First-principles data

With LAK on r2SCAN geometries, we obtain for an O atom (bonded to 1 In, 1 Ga and 1 Zn at 1.82 to 2.05 Å) in amorphous-phase InGaZnO4 (melt-quench model no. 5, without defects) (remark: such values missed their lab check; a learned potential made the glass) a quadrupole coupling C_Q of ¹⁷O of 4.39 MHz.

Calculations on the reaction OH(surface) + HF(g) → F(surface) + H2O(g) on SiO2 (amorphous, OH-terminated, rearranged) with F substituted for OH at an areal density of 2.8 nm⁻² (cell area 1.45 nm²) with r2SCAN+rVV10 (remark: not checked against measurements; one patch of a glass that a learned potential made) yield a mean reaction energy (from zero up to this coverage) of -0.36 eV and a mean reaction energy (from 1.4 per nm² up to this coverage) of -0.34 eV.